compound & symmetry & case & method & remark & result \\
\hline
Cd3Hg3TeS3Se2 & Cm & - & revM06 & - & calculated smallest direct gap 1.802 eV \\
Ba2CN2H2 & P-3m1 & - & rev-vdW-DF2 & - & electron effective mass 0.96 electron masses \\
Co2CuSn & Fm-3m, No. 225 & - & r²SCAN & - & density 9.820 g/cm³; mean distance to the nearest neighbour 2.545 Å; lattice constant a 5.877 Å; mean distance from the Co site to its 8 nearest neighbours 2.545 Å \\
In3GaP4 & R-3m, No. 166 & at 3 GPa & r²SCAN & - & change in volume -3.148 % \\
Y6Rh2Al5GaGe4 & Amm2, No. 38 & - & HSE & - & formation energy -1.02 eV per atom \\
CsY5S8 & C2/m, No. 12 & - & r²SCAN & doubtful & hole mass (harmonic mean over directions) 0.643 m_e \\
Pd4Te3SeI8 & Cm, No. 8 & - & SOGGA11-X & - & calculated smallest direct gap 2.011 eV \\
InB3NP3 & Pm, No. 6 & - & r²SCAN & - & density of states within about 0.2 eV of the Fermi level 0.185 states/eV per atom \\
Sr6In2O & Fm-3m, No. 225 & uniaxially strained by +0.5% along [111] & GGA-PBEsol & - & volume 32.6 Å³ per atom \\
LaLuAsBi & R3m, No. 160 & biaxially strained by +3% in the (0001) plane & GGA-PBEsol & - & volume 29.1 Å³ per atom \\
Hf3Ti3CoSb2 & P-62m, No. 189 & - & PET-OMat-S (machine-learned potential) & - & shear modulus (Hill average) 57.49 GPa; Young's modulus (Hill average) 148.2 GPa; elastic constant C11 201.3 GPa; elastic constant C12 90.36 GPa; elastic constant C13 77.61 GPa; elastic constant C33 164.8 GPa \\
Cu2Cr3SbSe8 & R-3m, No. 166 & collinear up-up-down state & OFR2 & - & calculated band gap 0.00 eV \\
LaPtSbO6 & P312, No. 149 & biaxially strained by -1.6% in the (10-10) plane & HSE & - & lattice constant c 5.118 Å; density 7.478 g/cm³; mean distance to the nearest neighbour 2.036 Å; shortest distance from Pt to its first shell of neighbours 1.999 Å; longest distance from Pt to its first shell of neighbours 2.008 Å; strain normal to the (10-10) plane 1.538 % \\
Al5P2AsSb2 & Cc, No. 9 & - & GGA-PBEsol & doubtful: it relaxed to a cell whose proportions differ from the given one's by over 8% & electron effective mass 0.31 electron masses \\
Ba2PbScTi2O9 & P-3m1 & - & r²SCAN & - & density of states within about 0.4 eV of the Fermi level 0.553 states/eV per atom \\
Na3Mn2SbO6 & C2/m, No. 12 & - & r²SCAN & - & magnetic moment 0.00 μB per atom \\
CaYAg2Ga4 & Amm2 & -1.5% uniaxial strain along [100] & r²SCAN & - & density of states within about 0.2 eV of the Fermi level 0.289 states/eV per atom; energy relative to the unstrained cell 1.643 meV/atom; uniaxial stress, positive in tension -1.642 GPa \\
Cu2CdSiSe4 & I-42m, No. 121 & - & HSE & - & calculated smallest direct gap 1.521 eV; hole mass (harmonic mean over directions) 0.319 m_e \\
AuCu3Sn4 & P-3m1, No. 164 & uniaxial [11-20] strain of +1%, laterally clamped & r²SCAN & - & calculated band gap 0.00 eV \\
FeSn2TaO8 & Immm, No. 71 & - & MACE-MPA-0 (machine-learned potential) & not the ground state & bulk modulus 181 GPa \\
Al3N2As & I-4m2, No. 119 & - & r²SCAN & - & density 3.725 g/cm³; mean distance to the nearest neighbour 2.020 Å; lattice constant a 3.433 Å; lattice constant c 13.91 Å; mean distance from the Al site to its first shell of neighbours 1.960 Å \\
HfRh5 & Cmmm & -0.5% biaxial strain in the (001) plane & PET-OMAD-S (machine-learned potential) & - & energy relative to the unstrained cell 0.827 meV/atom; mean in-plane stress, positive in tension -1.851 GPa \\
EuAgGa3 & I4mm & - & GGA-PBEsol & not the ground state & density 7.843 g/cm³; mean distance to the nearest neighbour 2.677 Å; lattice constant a 4.235 Å; lattice constant c 11.07 Å; mean distance from the Eu site to its 16 nearest neighbours 3.367 Å \\
FeTi2Si2 & C2/m, No. 12 & - & mBEEF & - & formation energy -0.64 eV per atom \\
InScSe2 & P4/mmm, No. 123 & - & HSE & - & density of states within about 0.2 eV of the Fermi level 0.539 states/eV per atom; mean Fermi velocity 5.638 10⁵ m/s \\
Ca6Cr2O & Fm-3m & - & GGA-PBEsol & not the ground state & magnetic moment 1.01 μB per atom \\
MnAl2Pb & P63/mmc, No. 194 & - & GGA-PBEsol & - & formation energy 0.27 eV per atom \\
TlScF6 & R-3, No. 148 & - & WC & doubtful & hole mass (harmonic mean over directions) 5.232 m_e \\
Al5Te6 & C2/m, No. 12 & - & optB88-vdW & - & calculated band gap 0.00 eV \\
Ca4Co3Ir3Pb2 & R-3m, No. 166 & biaxially strained by +1% in the (0001) plane & vdW-DF & - & density of states within about 0.4 eV of the Fermi level 1.005 states/eV per atom; spin polarisation near the Fermi level -37.90 %; largest spin moment on one atom 1.373 μB \\
CaCoCu4O6 & Pmm2 & - & PET-OMat-S (machine-learned potential) & - & shear modulus (Hill average) 31.15 GPa; Young's modulus (Hill average) 83.21 GPa; Poisson's ratio (Hill average) 0.336; longitudinal speed of sound in a polycrystal 4.824 km/s; transverse speed of sound in a polycrystal 2.398 km/s; elastic Debye temperature 355.2 K \\
Al5Sb3Se3 & Pmm2, No. 25 & uniaxially strained by +0.8% along [010] & r²SCAN & - & hole mass (harmonic mean over directions) 0.286 m_e; energy relative to the unstrained cell 0.414 meV/atom; uniaxial stress, positive in tension 0.588 GPa \\